Q: What does HSE06 on r²SCAN geometries give for an H atom (neighbours Zn at 1.65 Å (which has 3 O), Zn at 1.71 Å (3 O); nearest O at 2.92 and 3.00 Å) at an O vacancy holding one H (charge +1; as H on metal; the missing O was bonded to 1 Ga and 3 Zn; nearest metals Zn at 1.8 Å, Zn at 1.9 Å, Zn at 2.6 Å, Ga at 3.0 Å and In at 3.4 Å) in InGaZnO4 with an amorphous structure (remark: such values missed their lab check, which had only other elements; a learned potential made the glass; the sign means little, as η is near 1)?
A: The C_Q(²H) is 0.044 MHz and the η (EFG) is 0.90.